Calculated properties

symmetric Σ25 (430) [001] tilt boundary in bcc tungsten / r2SCAN / radius of the largest empty sphere, measured to the nearest atom center: 2.04 Å
XeF$_2$ on O-precovered Ru(0001) (quarter monolayer, hcp hollows, 2×2 periodicity), coverage 0.99 per nm², reacted: split into Xe (on Ru) and 2 × F (on Ru), 2 Xe-F bonds opened / vdW-DF2 (remark: not checked against measurements) / adsorption energy of the reacted state relative to the gas-phase molecule (negative if exothermic): -4.84 eV
gas-phase fragmentation of the WCl$_5$(NH$_2$)⁻ anion to WCl$_5$⁻ and neutral NH$_2$ / ωB97M-V//ωB97X-D3(BJ) (remark: not checked against measurements; far from the other functionals) / dissociation energy (T = 0 K): 2.56 eV
gas-phase dissociative electron attachment e⁻ + Si(NH2)(OMe)3 → Si(OMe)3⁻ + NH2 / ωB97M-V//ωB97X-D3(BJ) (remark: not checked against measurements) / thermochemical threshold E$_{th}$(0 K): 3.48 eV
wurtzite AlN:Ca (6.25% of cation sites) with compensating N vacancies (2.08% of N sites), fully relaxed Al$_{45}$Ca$_3$N$_{47}$ supercell, one special quasi-random structure / r²SCAN+rVV10 / mean Born effective charge of Al, ⊥ c: 2.52 e / mean c-axis Born effective charge of Al: 2.68 e / mean Born effective charge of Ca, ⊥ c: 2.24 e / mean c-axis Born effective charge of Ca: 2.29 e / mean Born effective charge of N, ⊥ c: -2.56 e / mean c-axis Born effective charge of N: -2.71 e
a-InGaZnO (In:Ga:Zn = 1:1:2), O atom (bonded to 2 Ga and 1 Zn; 2.57 Å from the defect) at an O vacancy holding one H (charge -1; as H on metal; the missing O was bonded to 1 Ga and 2 Zn; nearest metals Ga at 1.8 Å, Zn at 2.0 Å, Zn at 2.6 Å, Zn at 3.2 Å and Zn at 3.7 Å) / r2SCAN (remark: such values missed their lab check; a learned potential made the glass; it may ionize in a larger cell; metals trap two of the electrons, and in HSE06 such forms are almost never as stable as charge +1; includes a lasting rearrangement of the glass) / oxygen-17 quadrupolar coupling C_Q: 5.45 MHz / asymmetry η$_Q$ of the quadrupole coupling tensor: 0.34
wurtzite CoO(0001) with 5.7 bridging OH per nm² (a model of cobalt's native oxide), reaction Ru(dmbd)(CO)3 → C9H9O3Ru* + H* (by C-H scission; Ru(dmbd)(CO)3 = tricarbonyl(2,3-dimethylbutadiene)ruthenium), 1.40 nm² cell / HSE06-D3(BJ)//r²SCAN+rVV10 (remark: r2SCAN+rVV10 missed its lab check on barriers; a lower path may exist) / ΔE‡ (from the adsorbed state): 1.09 eV / transition-state energy referenced to the reactants at infinite separation: 0.30 eV
a-InGaZnO$_4$ (cooling rate 270 K/ps), Zn atom (bonded to 4 O; 3.28 Å from the defect) at interstitial H (charge -1; as H on metal; nearest metals Zn at 1.7 Å, In at 1.8 Å, Ga at 2.5 Å, Zn at 3.3 Å and Zn at 3.3 Å) / r2SCAN (remark: not checked against measurements; a learned potential made the glass; usually not the lowest form at this charge; without the cell's charged background, about 0.2 eV higher per unit of positive charge; with the core hole its sign may differ) / Zn 1s XPS binding energy shift (initial-state approximation) referenced to the mean of all Zn sites in the defect-free film: 0.06 eV / ΔE$_B$(Zn 1s, initial state) with respect to the same site in the defect-free cell: 0.13 eV
gaseous NbO(NH2)3, name: triamidooxoniobium / CCSD(T)//ωB97X-D3(BJ) (remark: not checked against measurements; a structure keeps a stray imaginary mode) / VIE: 8.87 eV / ionization energy (adiabatic): 8.76 eV / adiabatic electron affinity (AEA): 0.08 eV
hydroxylated rutile SnO2(110), with 4.7 terminal OH and 4.7 bridging OH per nm², after adsorbing 0.8 HCl per nm², cell area 1.29 nm² / r²SCAN+rVV10 (remark: from a provisional projection; sensitive to the slab's thickness) / mean Cl-Sn ICOHP for added Cl bonded to 1 Sn: -4.31 eV / avg. Cl-Sn bond order from ICOBI, added Cl on 1 Sn: 0.56
L12 InPt$_3$, relaxed using the r2SCAN functional / LAK / specific Sharvin conductance, (001) plane: 0.767 ×10¹⁵ S/m² / specific Sharvin conductance, (110) plane: 0.757 ×10¹⁵ S/m² / specific Sharvin conductance, (111) plane: 0.769 ×10¹⁵ S/m²
TaN(001)–amorphous Al$_2$O$_3$–TaN(001) junction with O added at an areal density of 4.8 nm⁻², Ta atom (bonded to 5 N at 2.04 to 2.31 Å; 2.0 Å from the defect's centre; in the electrode's outer plane) at an O vacancy (2.0 Å into the amorphous Al2O3 from the electrode's outer plane) in a stack / LAK ΔSCF on r²SCAN geometries (remark: atoms' shifts narrowly missed their lab check; one small model of the interface; the stack has a lower, rebuilt form; a lower structure may be missing) / Fermi-referenced Ta 4f binding energy of the solid minus the vacuum-referenced value for TaF$_5$ gas: -11.64 eV / ΔE$_B$(Ta 4f) relative to the electrode-interior average without the defect: 0.01 eV
gas-phase reaction HfCl3(NEt2) → HfHCl3 + EtN=CHMe / transition-state theory on ωB97M(2)//PBE0-D3(BJ) (remark: not checked against measurements; the saddle lies below the separated products) / lg(k∞/s⁻¹) at T = 200 °C: -6.5 / lg(k∞/s⁻¹) at T = 300 °C: -3.1 / lg(k∞/s⁻¹) at T = 400 °C: -0.6
oxygen occupying an interior sulfur site in suspended monolayer TiS$_3$ / rev-vdW-DF2 / stable charge state at midgap Fermi level: 0.00 e
gas-phase ion-pair formation e⁻ + RuCpMe(CO) → RuCpMe⁻ + CO⁺ + e⁻ / ωB97M-V//ωB97X-D3(BJ) (remark: not checked against measurements; a ground state's spin is unsure) / thermochemical threshold E$_{th}$(0 K): 15.59 eV
polar Pca2₁ phase of Hf$_{0.5}$Zr$_{0.5}$O$_2$ with 6.25 cat.% Ti, (001) film, +2% biaxial strain, Hf$_{15}$Zr$_{15}$Ti$_2$O$_{64}$ SQS cell, homogeneous polarization switching via the tetragonal phase / LDA (remark: not checked against measurements; the tetragonal structure is no minimum here, so the path may pass by others) / energy difference between the reversed and initial states at fixed dopant positions: 2.4 meV per formula unit / P$_{sp}$ (half the switching charge along c): 48.9 μC/cm2
amorphous SiO2 with 4.1 OH per nm², reaction O-[C4H12NSi]* + MoF6 → O-MoF5* + [C4H12NSi]F at a full inhibitor layer of bis(dimethylamino)dimethylsilane (bound by SiMe2(NMe2)2 + H* → SiC4H12N* + C2H7N; 2.1 per nm²), 1.45 nm² cell, gas at 10 Pa / transition-state theory on r²SCAN+rVV10 (remark: not checked against measurements; one patch of a glass that a learned potential made; the slab has a lower form; with estimated vibrations) / log10 of the attempt frequency for reaction from the adsorbed state in s⁻¹ at 400 °C: 10.9 / log10 of the first-order rate constant for reaction of the adsorbed species, in s⁻¹, at 400 °C: -2.5
gas-phase reaction CH3CHCHN(CH3)CH3 → CH3N(CH3)CHCHCH2 + H / ωB97M-V//PBE0-D3(BJ) (remark: not checked against measurements) / reaction enthalpy Δ$_r$H at T = 298 K: 351.4 kJ mol⁻¹
solid W(acac)(OMe)3O, molecular crystal, space group P21/c, 4 formula units per primitive cell / r²SCAN+rVV10//rev-vdW-DF2 (remark: the same calculation in rev-vdW-DF2 missed its lab check on differences between like compounds) / E$_{sub}$ (no ZPE or thermal corrections): 134.3 kJ mol⁻¹ / molar sublimation enthalpy Δ_subH_m(298 K): 129.1 kJ mol⁻¹
fragmentation of surface-bound Mo(NH)F into surface-bound MoF and NH on the (001) face of beta-Mo$_2$N terminated by molybdenum and nitrogen / r²SCAN+rVV10//rev-vdW-DF2 (remark: this method puts whole depositions too far uphill) / reaction energy with each species adsorbed separately: 0.64 eV
silicon–carbon bond scission by the OH⁻ ion in water for SiC or SiCO modeled as the cluster SiF$_3$-CH$_2$SiH$_3$, 3 additional explicit water molecules, 1 M etchant, associative mechanism / LC-ωPBE-D3(BJ)/SMD//B3LYP-D4 (remark: this method missed its lab check; the change with temperature is unreliable) / per-bond log10 TST rate (rate in s⁻¹) for 1 M etchant at T = 80 °C: -8.0
amorphous indium-gallium oxide (1:1 In:Ga), O atom (bonded to 4 In; 3.95 Å from the defect) at an O vacancy (charge 0; the missing O was bonded to 2 In and 1 Ga; nearest metals In at 1.6 Å, In at 1.8 Å, Ga at 2.2 Å, Ga at 3.6 Å and Ga at 3.7 Å) / r2SCAN (remark: not checked against measurements; a learned potential made the glass; with the core hole its sign may differ) / O 1s XPS binding energy shift (initial-state approximation) referenced to the mean of all O sites in the defect-free film: -0.15 eV / ΔE$_B$(O 1s, initial state) with respect to the same site in the defect-free cell: -0.19 eV
gas-phase fragmentation of the HfCl(OH)$_2$⁻ anion to HfCl(OH)⁻ and neutral OH / ωB97M-V//ωB97X-D3(BJ) (remark: not checked against measurements) / dissociation energy (T = 0 K): 5.49 eV
aminated monoclinic HfO$_2$(001) with 3.8 nm⁻² of bridging NH$_2$ and 3.8 nm⁻² of bridging OH, etch step *Hf + *OH + HI(g) → *Hf-I + H2O(g) (HI turning OH into H2O), cell area 1.06 nm² / r²SCAN+rVV10 (remark: the surface is metastable, as it has a lower form) / difference in zero-point energy between the transition state and the adsorbed state (TS minus adsorbed): -0.03 eV / change in zero-point energy from the separated reactants to the transition state: 0.00 eV / ZPE correction to E$_{ads}$ before reaction: 0.03 eV
Pt [Fm-3m], free-standing 0.58 nm diameter [111] nanowire, 12 atoms per repeat, 300 K, current along the wire / r²SCAN on rescaled PBEsol geometries (remark: not checked against measurements; its moments gain little, and may vanish with more k-points) / ballistic quantum conductance at ΔE$_F$ = -0.2 eV: 3.12 G₀ / ballistic quantum conductance at ΔE$_F$ = -0.1 eV: 3.75 G₀ / ballistic quantum conductance at ΔE$_F$ = +0.1 eV: 3.75 G₀ / ballistic quantum conductance at ΔE$_F$ = +0.2 eV: 3.71 G₀
zinc-blende Si$_{0.5}$Ge$_{0.5}$, rhodium incorporated on the silicon sublattice (Rh$_{Si}$), alloy with ordered site occupancy, spin-only moment 0 μ_B at charge state +1, 1 μ_B at charge state 0 / DD-r²SCAN (remark: the same atoms are lower as another defect; such barriers missed their lab check, and real ones can be far lower) / Marcus barrier for electron capture in charge state +1: 0.45 eV / hole capture barrier from Marcus theory (initial charge state 0): 0.23 eV
HfO$_2$:Ce (12.5 cat%) in the monoclinic P21/c phase, ε$_{xx}$ = ε$_{yy}$ = +2% referred to the polar phase's (111) plane, this phase's own lowest-energy orientation, one SQS realization, Hf$_{28}$Ce$_4$O$_{64}$ / PBEsol (remark: not checked against measurements) / tr(ε^S)/3 (static, relative): 21.6 / static relative permittivity perpendicular to the film plane, strain held fixed, long axis inclined about 55° and twofold axis about 55° to the normal, the normal within the obtuse monoclinic angle: 22.5 / average high-frequency dielectric constant ε$_∞$: 5.46 / smallest principal component of the clamped static dielectric tensor: 18.7 / intermediate principal value of the clamped static dielectric tensor: 22.5 / maximum principal static dielectric constant, strain-clamped: 23.7
an isolated pair of neutral H and Ni atoms, lowest electronic state found, classical scattering by the repulsive part of the potential, H striking Ni at rest, by laboratory energy / scalar-relativistic r²SCAN (remark: not checked against measurements) / nuclear stopping cross-section ε$_n$ at an incident energy of 102 eV: 2.42 eV Å² / nuclear stopping cross-section ε$_n$ at an incident energy of 305 eV: 3.46 eV Å² / nuclear stopping cross-section ε$_n$ at an incident energy of 1017 eV: 4.17 eV Å² / nuclear stopping cross-section ε$_n$ at an incident energy of 3052 eV: 3.73 eV Å²
amorphous indium-gallium oxide (1:5 In:Ga), Ga atom (neighbours O at 1.93, 1.94, 1.97, 1.97 and 1.98 Å; nearest metal Ga at 2.84 Å; 2.22 Å from the defect) at interstitial H (charge 0; as unbonded H; nearest metals Ga at 2.2 Å, Ga at 2.9 Å, Ga at 3.0 Å, Ga at 3.1 Å and Ga at 3.1 Å) / LAK on r²SCAN geometries (remark: a learned potential made the glass; the isotropic part lacks core polarization; this form is never the stable one in HSE06) / A$_{iso}$(⁶⁹Ga): -117 MHz / smallest-magnitude principal component of the ⁶⁹Ga HFC tensor: -100 MHz / principal ⁶⁹Ga hyperfine coupling constant of intermediate magnitude: -125 MHz / largest-magnitude principal value of the ⁶⁹Ga hyperfine tensor: -126 MHz
orthorhombic dinickel silicide [Pnma, No. 62], suspended (001)-oriented film, 0.7 nm in thickness,, 12-atomic-layer slab, Ni-terminated on both sides, unrelaxed spacing of 0.64 Å to the subsurface Si layer / RPBE on rescaled r²SCAN geometries / density of states at the Fermi level: 0.523 states/(eV atom)
CH3C(CH2)OH adsorbed on Rh(111) / rev-vdW-DF2 / zero-point energy change on adsorption (ΔZPE): 0 eV / adsorbate net charge from Bader charge analysis: -0.10 e / adsorption-induced work function change at a coverage of one adsorbate per 1.01 nm²: -0.73 eV / highest harmonic vibrational frequency of the adsorbate: 3462 cm^-1
amorphous In-Ga-Zn oxide (In:Ga:Zn = 2:2:1), Zn atom (bonded to 4 O; 2.60 Å from the defect) at interstitial H (charge +1; as a hydroxyl; nearest metals Ga at 2.4 Å, In at 2.5 Å, Ga at 2.5 Å, Zn at 2.6 Å and Ga at 2.9 Å) / r2SCAN (remark: not checked against measurements; a learned potential made the glass; without the cell's charged background, about 0.2 eV higher per unit of positive charge; with the core hole its sign may differ) / Zn 1s XPS binding energy shift (initial-state approximation) referenced to the mean of all Zn sites in the defect-free film: 0.22 eV / ΔE$_B$(Zn 1s, initial state) with respect to the same site in the defect-free cell: 0.11 eV